First-principles data

We ran r2SCAN on RaRh2O6 [P-31m, no. 162] and found that its theoretical Eg^dir is 0.06 eV and its theoretical fundamental gap including spin–orbit effects is 0.00 eV.